Simulation summary

We ran DFT (r2SCAN) on Ca1 O6 Os2 (Pnma) and found that its compression modulus is 151 GPa.
When CsK4BaMg8Ga8(NO)F48·2H2O (P1) is calculated with DFT (r2SCAN), the compression modulus is 50 GPa.
When O2 Pd1 (P-3m1) is calculated with r2SCAN+rVV10, the compression modulus is 85 GPa.
When Be7 Fe6 (R-3m) is calculated with DFT (r2SCAN), the compression modulus is 144 GPa.